Calculated properties

| formula | symmetry | system | functional | remark | result |
|---|---|---|---|---|---|
| Au3As | Pm-3m | - | SCAN | - | DOS within ~0.2 eV of E_F 0.336 states/eV per atom |
| Ti2Nb3CN4 | Immm | - | PBE | - | DOS within ~0.2 eV of E_F 0.437 states/eV per atom |
| Fe2OSe | R-3m | - | PBE | - | DOS within ~0.2 eV of E_F 0.867 states/eV per atom; Fermi-surface average of v_F 2.346 10⁵ m/s; spin polarisation of the electronic states near the Fermi level -37.93 %; maximum site-projected spin moment 2.935 μB |
| NbScSe₄ | No. 187 | (0001) plane strained biaxially by +2.4% | LDA | - | DOS within ~0.2 eV of E_F 1.174 states/eV per atom |
| TaNbCo6 | P4/mmm | +1.5% uniaxial strain along [001] | WC | - | DOS within ~0.2 eV of E_F 0.967 states/eV per atom |
| Pd₂SrAs₂ | No. 139 | (001) plane strained biaxially by +1% | PBE | doubtful: the k-mesh, or the interpolation on it, may be too coarse | DOS within ~0.2 eV of E_F 0.396 states/eV per atom |
| NbTaPdSe₆ | No. 8 | +1.5% (001) biaxial strain, out-of-plane dimension fixed | rVV10 | - | DOS within ~0.2 eV of E_F 0.164 states/eV per atom; energy difference ΔE with respect to the unstrained lattice 3.376 meV/atom; average in-plane stress (tensile positive) 1.485 GPa |
| SnGe₇ | No. 38 | - | PBEsol | - | DOS within ~0.2 eV of E_F 0.049 states/eV per atom |
| Ni3Cu3Sn2 | Pmm2 | - | PBEsol | - | DOS within ~0.2 eV of E_F 0.510 states/eV per atom |
| AlNb₃N₄ | No. 221 | - | PBE | - | DOS within ~0.2 eV of E_F 0.537 states/eV per atom; polycrystalline shear modulus in the Voigt-Reuss-Hill approximation 73.46 GPa; polycrystalline Young's modulus (Hill) 202.4 GPa; single-crystal elastic constant C11 563.7 GPa; single-crystal elastic constant C12 132.4 GPa; single-crystal elastic constant C44 28.45 GPa |
| AgLiF₃ | No. 161 | - | PBE+D4 | - | DOS within ~0.2 eV of E_F 0.559 states/eV per atom |
| YCuZn | Imm2 | - | LDA | - | DOS within ~0.2 eV of E_F 0.811 states/eV per atom |
| TiPbCSn | No. 156 | - | RPBE | - | DOS within ~0.2 eV of E_F 0.718 states/eV per atom; spin polarisation of the electronic states near the Fermi level 12.74 %; maximum site-projected spin moment 1.118 μB |
| ZnCd₂CuO₄ | No. 156 | - | PW91 | - | DOS within ~0.2 eV of E_F 0.426 states/eV per atom; spin polarisation of the electronic states near the Fermi level -42.55 %; maximum site-projected spin moment 0.297 μB |
| Ba2TiMoO6 | P4/mmm | - | PBE | - | DOS within ~0.2 eV of E_F 0.280 states/eV per atom |
| Ta₂LaCeSe₂ | No. 99 | at the lattice parameters of CeLaTa₂Te₂ | LDA | doubtful | DOS within ~0.2 eV of E_F 1.482 states/eV per atom |